DFT results

* one Ti atom on free-standing monolayer 1H-MoSe2 with a vacancy of one Mo and three of its Se neighbours (cut from the upper face): r2SCAN+rVV10 (remark: not checked against measurements; assumes that the spin changes freely; leaving the opening costs more) activation energy for passing through the sheet from above, starting from the landing site 0.92 eV, bottom-to-top penetration barrier (E_b) from the as-landed adsorbed state 0.92 eV
* one Co atom on free-standing monolayer 1T-HfSe2 with two Se vacancies, one in each face and as close as they can be: HSE06+rVV10 on r2SCAN+rVV10 geometries (remark: not checked against measurements; the empty opening is metastable; leaving the opening costs more) out-of-plane migration barrier through the layer from the landing site 1.06 eV
* lone O atom on a substrate-free monolayer of hexagonal BN with one vacant B site: r2SCAN+rVV10 (remark: r2SCAN+rVV10 missed the one such barrier measured; a lower path may be missing; only between two bound sites, not for getting free; leaving the opening costs more) sheet-crossing barrier E_b referenced to the landing site 0.49 eV
* single Na atom on freestanding monolayer 1H-MoSe2 with one Mo and three adjacent Se atoms removed from the upper face: r2SCAN+rVV10 (remark: not checked against measurements) activation energy for passing through the sheet from above, starting from the landing site 1.21 eV, bottom-to-top penetration barrier (E_b) from the as-landed adsorbed state 1.16 eV
* one Ru atom on an unsupported 1H-MoS2 monolayer in which a single Mo is replaced with Nb: rev-vdW-DF2 on r2SCAN+rVV10 geometries (remark: not checked against measurements; assumes that the spin changes freely) out-of-plane migration barrier through the layer from the landing site 2.99 eV
* one K atom on free-standing pristine monolayer 1H-NbS2: r2SCAN+rVV10 on rev-vdW-DF2 geometries (remark: not checked against measurements; noisy, as this method makes the sheet falsely magnetic) out-of-plane migration barrier through the layer from the landing site 8.14 eV
* single Al adatom on a free-standing pristine 1T-HfSe2 monolayer: r2SCAN+rVV10 (remark: not checked against measurements; may not be converged) out-of-plane migration barrier through the layer from the landing site 2.67 eV
* single Fe atom on freestanding 1T-TiS2 monolayer with two S vacancies at nearest sites on opposite faces: RPBE on r2SCAN+rVV10 geometries (remark: not checked against measurements; the empty opening is metastable; a trap on the path costs more to leave) out-of-plane migration barrier through the layer from the landing site 1.23 eV
* one Au atom on free-standing pristine monolayer 1H-MoS2, at 4% biaxial tension: rev-vdW-DF2 on r2SCAN+rVV10 geometries (remark: not checked against measurements) out-of-plane migration barrier through the layer from the landing site 3.19 eV
* one Li atom on free-standing monolayer 1T-PtSe2 with two Se vacancies, one in each face and as close as they can be: rev-vdW-DF2 on r2SCAN+rVV10 geometries (remark: not checked against measurements; may not be converged) out-of-plane migration barrier through the layer from the landing site 0.94 eV
* Ag adatom on a free-standing 1H-WS2 monolayer with a V_S2 column vacancy (top and bottom S of the same column missing): r2SCAN+rVV10 (remark: not checked against measurements) out-of-plane migration barrier through the layer from the landing site 5.05 eV
* one Cu atom adsorbed on a freestanding 1H-MoS2 monolayer bearing one upper-surface V_S, at 4% biaxial tension: HSE06+rVV10 on r2SCAN+rVV10 geometries (remark: not checked against measurements; the top is a crossing of two electronic states; from below, a trap on the path costs more to leave) activation energy for passing through the sheet from above, starting from the landing site 2.07 eV, bottom-to-top penetration barrier (E_b) from the as-landed adsorbed state 1.35 eV